DFT results

| formula | system | theory | remark | vertical photoluminescence energy for hole capture at charge -1 [eV] | vertical excitation energy from the VBM to the defect level, initial charge state 0 [eV] |
|---|---|---|---|---|---|
| monoclinic HfO2 | Ti replacing Hf (Ti_{Hf}), total spin moment of 0 μB in the 0 charge state and 1 μB in the -1 charge state | HISS | the host also self-traps holes; such values missed their lab check | 2.80 | 5.06 |